DFT results

HSE06 gives carbon on the phosphorus site in InAlP$_{2}$ [No. 115] (μ$_{i}$ = μ$_{i}$(pure element) for every species) (remark: not checked against measurements) a defect formation enthalpy with the Fermi energy at midgap of 2.61 eV, a defect charge state q (E$_{F}$ at midgap) of -1 e and a ΔE$_{f}$(q = -1) with the Fermi energy at the VBM of 3.75 eV.
rev-vdW-DF2 with HSE06 band edges predicts that Ta on Pb's site in galena (PbS) [Fm-3m] (with the pure elements as reservoirs) (remark: not checked against measurements) has a defect formation enthalpy with the Fermi energy at midgap of -0.62 eV and a defect charge state q (E$_{F}$ at midgap) of 3 e.
rev-vdW-DF2 with HSE06 band edges predicts that Mn on Zr's site in HfZrO4 [P-1] (an ordered alloy, with the pure elements as reservoirs) (remark: not checked against measurements) has a defect formation enthalpy with the Fermi energy at midgap of 6.39 eV and a defect charge state q (E$_{F}$ at midgap) of -1 e.
HSE06 gives interstitial N in Al2SbAs [P-4m2] (an ordered alloy, with the pure elements as reservoirs) (remark: a lower state may be missing; not checked against measurements) a defect formation enthalpy with the Fermi energy at midgap of 1.40 eV, a defect charge state q (E$_{F}$ at midgap) of 0.00 e, a ΔE$_{f}$(q = +1) with the Fermi energy at the VBM of 1.05 eV, a ΔE$_{f}$(q = 0) with the Fermi energy at the VBM of 1.40 eV, a ΔE$_{f}$(q = -2) with the Fermi energy at the VBM of 3.35 eV and a ΔE$_{f}$(q = -3) with the Fermi energy at the VBM of 4.33 eV.
rev-vdW-DF2 with HSE06 band edges gives Ag on Nb's site in ferroelectric LiNbO3 [R3c] (with the pure elements as reservoirs) (remark: not checked against measurements) a defect formation enthalpy with the Fermi energy at midgap of 11.23 eV and a defect charge state q (E$_{F}$ at midgap) of -2 e.
r2SCAN with HSE06 band edges predicts that magnesium in an interstitial position in InAl$_{3}$P$_{4}$ [No. 215] (ordered alloy, elemental reference states for all atomic chemical potentials) (remark: a lower state may be missing; not checked against measurements) has a defect formation enthalpy with the Fermi energy at midgap of 1.04 eV and a defect charge state q (E$_{F}$ at midgap) of 2 e.
r2SCAN+rVV10 with HSE06 band edges gives Zn on Al's site in GaAlSb2 [P-4m2] (an ordered alloy, with the pure elements as reservoirs) (remark: not checked against measurements) a defect formation enthalpy with the Fermi energy at midgap of 0.36 eV and a defect charge state q (E$_{F}$ at midgap) of -1 e.
HSE06 gives lithium in an interstitial position in ScAl$_{7}$N$_{8}$ [No. 8] (ordered alloy, elemental reference states for all atomic chemical potentials) (remark: a lower state may be missing; not checked against measurements) a defect formation enthalpy with the Fermi energy at midgap of 0.58 eV, a defect charge state q (E$_{F}$ at midgap) of 1 e, a ΔE$_{f}$(q = +1) with the Fermi energy at the VBM of -2.10 eV and a ΔE$_{f}$(q = 0) with the Fermi energy at the VBM of 3.02 eV.
r2SCAN+rVV10 with HSE06 band edges gives gadolinium on the bismuth site in BiSbTe$_{3}$ [No. 10] (ordered alloy, elemental reference states for all atomic chemical potentials) (remark: an unsure finite-size correction; the guest's 4f shell is frozen; not checked against measurements) a defect formation enthalpy with the Fermi energy at midgap of -3.28 eV and a defect charge state q (E$_{F}$ at midgap) of 0.00 e.
rev-vdW-DF2 with HSE06 band edges gives indium on the aluminum site in Al$_{8}$SbAs$_{7}$ [No. 216] (site 16e of an ordered alloy, 4 As neighbours, ⟨d⟩ = 2.48 Å, all Δμ = 0 (elemental references)) (remark: not checked against measurements) a defect formation enthalpy with the Fermi energy at midgap of 0.68 eV and a defect charge state q (E$_{F}$ at midgap) of 0.00 e.
rev-vdW-DF2 with HSE06 band edges predicts that silicon on the oxygen site in cubic Sc$_{2}$O$_{3}$ [No. 206] (μ$_{i}$ = μ$_{i}$(pure element) for every species) (remark: an unsure finite-size correction; not checked against measurements) has a defect formation enthalpy with the Fermi energy at midgap of 7.04 eV and a defect charge state q (E$_{F}$ at midgap) of 4 e.